Br4KPdRb (space group Pmmm), iodine-on-bromine substitution (I_Br), 1 in 16
functional: DFT-r2SCAN
energy of substitution: 0.45 eV

Zr2Zn3Al3 (space group Pmmm), neutral Zn-on-Zr antisite, 32-atom cell
functional: DFT-r2SCAN
electronic DOS in a window of about ±0.4 eV centered on the Fermi energy: 0.313 states/eV per atom

CsF6HgSc (space group P312), neutral neon interstitial (Ne_i), 27-atom cell
functional: DFT-r2SCAN
largest displacement of a host atom: 0.024 Å

Al2Si2S5O (space group Cm)
functional: DFT-PBEsol
remark: doubtful
directional harmonic mean hole mass ⟨1/m_h*⟩⁻¹: 0.571 m0

Al2AsGa4P4Sb (space group Cmmm)
functional: DFT-r2SCAN
density: 4.979 g/cm^3
mean nearest-neighbour distance: 2.538 Å
length of lattice vector a: 5.270 Å
lattice constant b: 15.65 Å
unit-cell edge length c: 5.284 Å
mean nearest-neighbour (NN) distance of arsenic for a coordination number of 6: 2.649 Å

AlAu2MgZn (space group P3m1)
functional: PET-OMat-S (machine-learned potential)
formation energy: -0.42 eV per atom

Al8CuRh2 (space group C2/m)
functional: DFT-r2SCAN
electronic DOS in a window of about ±0.4 eV centered on the Fermi energy: 0.275 states/eV per atom

MoSe6VW (space group Cm), nanosheet, 2 layers
functional: DFT-r2SCAN
maximum local spin moment: 0.942 Bohr magnetons

HfPt2S6 (space group R-3)
functional: HSE06+D3
calculated E_g^dir: 2.357 eV

O11SrTa4 (space group P6322), magnesium-on-tantalum substitution (Mg_Ta) (site 2 of 2), 1 in 8
functional: DFT-PBEsol
calculated max. energy gap near E_F: 3.226 eV
calculated electronic gap between occupied and empty levels: 0.000 eV

Au8CaPd4 (space group C2/m), neutral interstitial gold (Au_i), 26-atom cell, from the pure elements
functional: BLYP
remark: doubtful: it includes the strain energy of another functional's geometry
formation energy E_f: 2.93 eV

Cd3Se2Te (space group Imm2)
functional: MACE-MPA-0 (machine-learned potential)
volume per atom: 32.2 A^3/atom

Mg3ZnSn2O8 (space group Imm2), neutral O vacancy (next to 1 Mg, 2 Sn and 1 Zn), 28-atom cell
functional: AM05
calculated max. energy gap near E_F: 1.335 eV
calculated electronic gap between occupied and empty levels: 1.335 eV

Ti2SnO6 (space group P-31m), In substituting for Ti, 1 in 6
functional: r²SCAN+D3(BJ)
net spin magnetisation per cell: 1 Bohr magnetons
maximum local spin moment: 0.086 Bohr magnetons

ScPd (space group Cmcm), (010) surface, 9.8 Å film
functional: DFT-HSE06
remark: doubtful: it includes the strain energy of another functional's geometry
surface energy γ: 1.14 J m-2

(110) AlPtY2 surface (space group P4/mmm), 10.0 Å film
functional: SG4
remark: doubtful: it includes the strain energy of another functional's geometry
surface energy γ: 1.30 J m-2

AlGaIn6O8Pt (space group F-43m)
functional: MVS
m_e*: 0.18 m0

Ti3Cu4Al2 (space group P-3m1)
functional: DFT-PBEsol
electronic DOS in a window of about ±0.2 eV centered on the Fermi energy: 0.563 states/eV per atom
spin polarization near the Fermi level: 25.42 %
shear modulus (VRH average): 60.55 GPa
VRH Young's modulus: 159.0 GPa
C11: 246.8 GPa
C12: 105.8 GPa

(11-20) CdPb2STe2 surface (space group P-3m1), 13.0 Å film
functional: vdW-DF-cx
remark: doubtful: the cells may differ in a second way, such as a distortion that only some of them made, so their differences needn't come from the stated change
ionization energy: 4.83 eV

Mo2S4SeTe3V2 (space group Pm)
functional: HSE06+D3(BJ)
calculated energy band gap: 0.00 eV

As2Ga7InSb6 (space group P1), neutral arsenic vacancy defect (v_As) (next to 2 Ga and 2 In), 32-atom cell
functional: SG4
calculated electronic gap between occupied and empty levels: 0.000 eV

(110) CoGaIrSc surface (space group F-43m), 10.7 Å film
functional: DFT (LDA)
remark: doubtful: it includes the strain energy of another functional's geometry
surface energy γ: 2.24 J m-2

HfTa5C6 (space group P-3m1), neutral Hf vacancy, 48-atom cell
functional: DFT-HSE06
electronic DOS in a window of about ±0.4 eV centered on the Fermi energy: 0.242 states/eV per atom

HgZn2O3 (space group Fdd2)
functional: SevenNet-0 (machine-learned potential)
shear modulus (VRH average): 27.50 GPa
VRH Young's modulus: 76.34 GPa
ν (Hill average): 0.388

Al3GaIn4Sb8 (space group Cm)
functional: r²SCAN+rVV10
remark: doubtful: it includes the strain energy of another functional's geometry
formation energy: -0.20 eV per atom

AuO2Pd (space group P63/mmc), neutral palladium vacancy defect (v_Pd), 32-atom cell
functional: DFT-HSE06
electronic DOS in a window of about ±0.4 eV centered on the Fermi energy: 0.291 states/eV per atom

rock-salt PbSe (space group Fm-3m), Si substituting for Pb, 25% Si
functional: DFT-HSE06
calculated max. energy gap near E_F: 0.374 eV
calculated electronic gap between occupied and empty levels: 0.374 eV
experiment: undoped PbSe (Fm-3m): band gap = 0.27 eV (approximate)

ilmenite cadmium metastannate (space group R-3), nitrogen-on-oxygen substitution (N_O), 1 in 24
functional: r²SCAN+D3(BJ)-ATM
net spin magnetisation per cell: 1 Bohr magnetons
maximum local spin moment: 0.722 Bohr magnetons

Au5PdV2 (space group I4/mmm)
functional: SevenNet-0 (machine-learned potential)
remark: doubtful: the cell and its end members may not have kept one structure
formation energy referenced to the Pm-3m phases of VPd3 and VAu3: -7.532 meV per atom

FeAl3Si2 (space group Pbcn), Ga substituting for Si, 1 in 8
functional: optB86b-vdW
remark: doubtful: it includes the strain energy of another functional's geometry
energy of substitution: 0.21 eV

BaAgSn (space group P4/nmm), (100) surface, 7.3 Å film
functional: DFT-PBEsol
remark: doubtful
electronic DOS in a window of about ±0.2 eV centered on the Fermi energy: 0.853 states/eV per atom

(100) Ge2Ni2Np surface (space group I4/mmm), 4.0 Å film
functional: DFT-PBEsol
remark: not the ground state
mean nearest-neighbour distance: 2.385 Å
film thickness (nucleus to nucleus): 2.705 Å
minimum interatomic distance: 2.306 Å